Q: What does DD-r2SCANH give for MgNa2C4 [P4_2/nmc, #137]?
A: The calculated E_gap is 7.18 eV.

Q: What does DFT-HSE06 give for CuAg4TlSe3 [C2/m, #12]?
A: The calculated E_g (direct) is 0.71 eV.

Task: estimate the r2SCAN+rVV10 result for Bi2Zn2Ca [P-3m1, #164].
Answer: crystal density 7.27 g/cm^3, energy above the convex hull of competing phases 57 meV/atom, cohesive energy E_c 2.49 eV per atom and total DOS at the Fermi energy 0.04 per eV per atom

Q: What does r2SCAN+rVV10 give for terbium tritelluride [Cmcm, #63] (remark: 4f moments left out)?
A: The net magnetization is 0.00 μ_B/atom.

Task: estimate the DFT-r2SCAN result for CuCo6Fe [Fm-3m, #225].
Answer: E_form 0.07 eV per atom

Q: What does PBEsol+DMFT at 600 K give for VOBr2 [Imm2] (double counting: following, kelvin: 600)?
A: The magnetic-ion share of the DOS at whichever edge of that gap has the smaller share is 76 %.

Q: What does r2SCAN+D4 give for NbSiSe2Br6 [P1]?
A: The atomic volume is 31.0 Å3/atom.

Q: What does DFT-HSE06 give for Au3Ac3Sb4 [I-43d, #220]?
A: The calculated E_g (direct) is 1.03 eV.

Task: estimate the r2SCAN+D3 result for Sr3BaSbI5 [Cm, #8].
Answer: atomic volume 45.5 Å3/atom

Q: What does DFT-r2SCAN give for OsScSr2O6 [C2/m, #12]?
A: The crystal density is 6.59 g/cm^3, the energy above the convex hull of competing phases is -100 meV/atom and the cohesive energy E_c is 6.07 eV per atom.

Q: What does HSE06, on r2SCAN's cells give for Pb2Hg4CdF10 [I4/mmm]?
A: The volume deformation potential a_V of the HSE06 gap is 4.76 eV and the rate of change of the HSE06 band gap with pressure is -85.0 meV per GPa.

Q: What does r2SCAN+U give for MnU2O6 [P42/mnm]?
A: The calculated E_gap is 1.24 eV.

Q: What does DFT-r2SCAN give for AlGaPt [F-43m, #216]?
A: The net magnetization is 0.00 μ_B/atom.

Q: What does r2SCAN+rVV10 give for KTlPb2S3 [Pm]?
A: The E_form is -0.73 eV per atom.

Q: What does r2SCAN+U give for PtPdMn2La4O12 [P-1, #2]?
A: The atomic volume is 12.8 Å3/atom.

Task: estimate the r2SCAN+U result for WCrSr2O6 double perovskite [I4/m, #87].
Answer: E_form -2.72 eV per atom

Q: What does DFT-r2SCAN give for barium tetrafluoroberyllate [I4_1/a, #88]?
A: The mean energy of the filled barium p states is -8.35 eV and the E_min(F p band) − E_max(Ba p band) is 4.06 eV.

Q: What does DFT-r2SCAN give for VAuS2 [R3m, #160]?
A: The maximum on-site magnetic moment is 1.50 μB, the saturation magnetization is 0.00 T, the magnitude of the spin polarization at the Fermi level is 0.0 % and the energy change from FM to the most stable non-FM ordering is -144 meV per magnetic atom.

Q: What does HSEsol give for Au2KCsCl6 [Cm, #8]?
A: The calculated E_gap is 2.09 eV.

Task: estimate the DFT-r2SCAN result for PdTaB [Cmcm, #63].
Answer: crystal density 13.35 g/cm^3, cohesive energy E_c 6.75 eV per atom and total DOS at the Fermi energy 0.345 per eV per atom

Task: estimate the r2SCAN+U result for SnMnLiO4 [Imma, #74].
Answer: crystal density 5.02 g/cm^3 and energy above the convex hull of competing phases 39 meV/atom

Task: estimate the DFT-r2SCAN result for Fe4YB4 [P4_2/n, #86].
Answer: maximum on-site magnetic moment 1.73 μB, saturation magnetization 0.00 T, magnitude of the spin polarization at the Fermi level 0.0 % and energy change from FM to the most stable non-FM ordering -90 meV per magnetic atom

Task: estimate the DFT-r2SCAN result for ZrHf2O6 [P4_2/nmc, #137].
Answer: E_form -3.74 eV per atom

Q: What does DFT-r2SCAN give for TiFe3Co8Al4 [P4/mmm]?
A: The crystal density is 7.14 g/cm^3, the energy above the convex hull of competing phases is 12 meV/atom, the cohesive energy E_c is 4.86 eV per atom and the total DOS at the Fermi energy is 0.21 per eV per atom.

Task: estimate the DFT-PBE result for Al4Mg4LaLi4 [I4/mmm, #139].
Answer: crystal density 2.43 g/cm^3, energy above the convex hull of competing phases 36 meV/atom, cohesive energy E_c 2.51 eV per atom and total DOS at the Fermi energy 0.40 per eV per atom

Task: estimate the DFT-r2SCAN result for Ni3SnP6 [Pmma].
Answer: crystal density 5.19 g/cm^3, energy above the convex hull of competing phases 145 meV/atom, cohesive energy E_c 4.00 eV per atom and total DOS at the Fermi energy 0.35 per eV per atom

Q: What does DFT-r2SCAN give for RhSrO3 [Imma, #74]?
A: The first-step weight loss due to O2 release is 1.7 %.

Q: What does DFT-PBE give for Ru2VSi [Fm-3m]?
A: The atomic volume is 13.1 Å3/atom.

Q: What does DFT-PBE give for CsPdSb [P4/nmm]?
A: The calculated E_gap is 0.00 eV.

Task: estimate the DFT-PBE result for CrNa2S2 [Cmc2_1, #36].
Answer: E_form -0.82 eV per atom

Task: estimate the r2SCAN+U result for cobalt(III) oxide [Pm, #6].
Answer: crystal density 5.70 g/cm^3 and energy above the convex hull of competing phases 174 meV/atom
In the lab, Co2O3 (phase not stated) shows a density of 5.18 g/cm³ (288 to 298 K).

Task: estimate the DFT-HSE06 result for SiPH6Br [R3, #146].
Answer: calculated E_gap 5.90 eV